Computed values

An F atom (bonded to Si of the surface) of reacted MoF6 (split into CH3F5Mo (with CH3 from the slab, with no bond to the surface) and F (on Si)) on amorphous SiO2 with 2.1 OSiMe3 and 2.1 OH per nm² (adsorption density 0.69 nm⁻²) was studied in HSE06 ΔSCF on r²SCAN+rVV10 geometries (remark: not checked against measurements; one small patch, and a learned potential made the glass; the surface is metastable, as it has a lower form; other products may be lower), where its ΔBE(F 1s) vs. F bonded to Mo in MoF6(g) equals -1.67 eV. Within ωB97X-D3(BJ), the reactant complex of the gas-phase oxidative addition Ir(EtCp) + CH3CH2I → Ir(C2H5)(EtCp)I (multiplicity = 3) is found to have an entropy relative to the separated reactants at 298 K and 1 bar of -171.6 J/(mol K), a Σq_Hirshfeld (atoms of reactant 1) of -0.20 e and a net spin population on the first reactant fragment of 1.83. (CH3)3CNH adsorbed on Si-terminated tetragonal WSi2(112) was studied in rev-vdW-DF2, where its shortest interfacial N–Si bond, adsorbate N to surface Si equals 1.73 Å, its d_max(C-C) within the adsorbate equals 1.54 Å and its C–N bond distance in the adsorbate equals 1.48 Å. Within rev-vdW-DF2//r²SCAN+rVV10, atomic Cl on bare a-InGaZnO4 (0.86/nm² coverage) (remark: not checked against measurements; the gap nearly closes, so it's sensitive to the cell and method; one small patch, and a learned potential made the glass) is found to have an adsorption energy (negative if bound) of -1.99 eV and a binding energy relative to ½ Cl2 (negative = more stable than ½ Cl2) of -0.57 eV. Within ωB97M-V/SMD//B3LYP-D4, the aqueous cleavage of the B-O bond of [B(OH)F2-OSiH3]⁻ (a cluster model of borosilicate glass) by acid hydrolysis with H3O⁺ (1 M etchant, +3 explicit H2O, dissociative route) (remark: this method missed its lab check; the change with temperature is unreliable; rough, as its top isn't a saddle) is found to have a Gibbs free energy barrier at 80 °C (largest rise from the reactants or any preceding minimum) of 64.3 kJ mol⁻¹, a decadic logarithm of the Eyring–Polanyi rate per bond in s⁻¹ at 80 °C with etchant at 1 mol dm⁻³ of 3.4, a Gibbs free energy barrier at 160 °C (largest rise from the reactants or any preceding minimum) of 78.4 kJ mol⁻¹ and a decadic logarithm of the Eyring–Polanyi rate per bond in s⁻¹ at 160 °C with etchant at 1 mol dm⁻³ of 3.5. B on Al's site next to a vacancy of Al in wurtzite AlN [P63mc] (in its lowest form at each charge) was studied in DD-r²SCAN (remark: not checked against measurements), where its ΔV_rel (q = -3, EF = EV) equals -3.0 Å^3, its V_rel (q = -3, EF = CBM) equals -24.0 Å^3, its rate of change of the formation energy with equibiaxial tensile strain in (001), charge -3, Fermi level at the top of the valence band equals -360 meV/%, its lowest slope of formation energy vs. tensile strain among defect orientations, uniaxial stress along [100], charge -3, Fermi level at the valence band maximum equals -169 meV/% and its max. dE_f/dε over orientations (uniaxial stress ∥ [100], tensile ε > 0, q = -3, EF = E_VBM) equals -100 meV/%. the gas-phase dissociative ionization e⁻ + TaOCl3 → TaOCl2⁺ + Cl + 2 e⁻ was studied in CCSD(T)//ωB97X-D3(BJ) (remark: not checked against measurements), where its Eth (thermochemical, 0 K) equals 13.51 eV. the first transition state in the aqueous oxidation of the Si-Si bond of SiH(SiH3)F-SiH3 (a cluster model of silicon) by peracetic acid (3 further explicit waters, etchant at 1 mol/L, multistep oxidation; at this point: Si-O forms and 2 H transfers) was studied in B3LYP-D4/C-PCM, where its internuclear distance of the scissile Si–Si bond to the leaving group equals 2.359 Å, its magnitude of the unstable-mode frequency equals 510 cm-1, its Si-O distance (forming bond) equals 1.979 Å and its attack angle relative to the bond to the leaving group equals 90 °. Within rev-vdW-DF2//r²SCAN+rVV10, the reaction HfCp2Cl2 → Hf(C5H5)2Cl* + Cl* (HfCp2Cl2 = dichlorobis(cyclopentadienyl)hafnium) at a full inhibitor layer of acetic acid (bound by AcOH → C2H3O2* + ½ H2; 7.6 per nm²) on bare Ru(0001) surface (1.57 nm² surface unit cell) (remark: not checked against measurements; a surface atom is drawn up, over an unknown barrier; an inhibitor lifts off the surface, over an unknown barrier; from a constrained structure, not a true saddle; includes a rearrangement of the surface; the inhibitors move aside, over an unknown barrier) is found to have an ETS − E(separated reactants) of 3.79 eV, an activation energy from the adsorbed state of 4.18 eV and a shift of the transition-state energy by the inhibitor, inhibited less uninhibited surface, each at its best site of 5.51 eV. Within r2SCAN meta-GGA, orthorhombic antipolar Hf0.5Zr0.5O2 (space group No. 61, Pbca) containing zinc on 3.12% of its cation sites and charge-balancing oxygen vacancies on 1.56% of its O sites (fully relaxed Zr16Hf15ZnO63 supercell, one special quasi-random structure) (remark: not checked against measurements) is found to have an energy relative to the polar o-phase (Pca2_1) of -8.4 meV per formula unit. Nb on Sn's site next to a vacancy of Sn in rutile SnO2 [P42/mnm] (charge -3, atom: O with 1 Nb at 1.82 Å and 1 Sn at 2.00 Å, 1.8 Å from the defect) was studied in HSE06 ΔSCF on r²SCAN geometries (remark: such values missed their lab check), where its O 1s core-level shift relative to the perfect crystal equals -1.47 eV. an Mo atom dissolved interstitially in amorphous TiO2 (charge state +3, averaged over cells) was studied in DD-PBE0 on r²SCAN geometries (remark: not checked against measurements; a learned potential made the glass; a lower path may be missing; charge or spin leaves the guest in some cells; an electronic state is unsure), where its Em (10 Å, from lowest-energy site) equals 3.26 eV. Within HISS, a P-on-O substitution in monoclinic HfO2 [P2_1/c] (oxygen site having 3 hafnium neighbours, mean distance 2.08 Å, excess of spin-up over spin-down worth 0 μB at charge +1 and 1 μB at charge 0) (remark: it has rearranged away from the named sites; a lower electronic state was found; one charge is never the lowest (negative U); the host also self-traps holes; such values missed their lab check) is found to have an emission linewidth at 0 K for hole capture by the 0 charge state of 0.46 eV. Within LAK with a full core hole on r²SCAN geometries, an O atom (neighbours Ga at 1.86 Å (which has 4 O), Zn at 2.12 Å (4 O), In at 2.16 Å (5 O), Zn at 2.18 Å (4 O); 2.54 Å from the defect) at an O vacancy (charge +2; the missing O was bonded to 1 In, 1 Ga and 2 Zn; nearest metals In at 2.3 Å, Zn at 2.4 Å, Zn at 2.5 Å, Ga at 3.1 Å and Zn at 3.2 Å) in a-In–Ga–Zn–O with cation ratio In:Ga:Zn = 4:1:1 (smeared by 1 eV, energy axis anchored to the peak position measured for ZnO) (remark: not checked against measurements; a learned potential made the glass; includes a lasting rearrangement of the glass) is found to have an O K-edge peak absorption cross section (single peak) of 1.09 Mb. outward migration of oxygen at Ir(111) (surface coverage of 5.2 O atoms per nm², 3 per supercell, most weakly adsorbed atom going from its most favorable site no deeper than 2.15 Å to its most favorable surface site, the rest left on the surface) was studied in r²SCAN+rVV10 + harmonic transition-state theory on rescaled rev-vdW-DF2 geometries and vibrations (remark: not checked against measurements; rough, as the saddle is mainly a motion of other atoms), where its log10 k (k in s⁻¹) at 200 °C equals 9.6, its log10 k (k in s⁻¹) at 300 °C equals 10.3 and its log10 k (k in s⁻¹) at 400 °C equals 10.7. Within a collision-limit estimate on r²SCAN-D4//PBE0-D3(BJ) with Lindemann falloff, the gas-phase reaction AlH2Cl → AlH2 + Cl (remark: not checked against measurements) is found to have a log10 of the upper limit to the rate constant in s⁻¹ at 300 °C in 100 Pa of N2 of -32.1.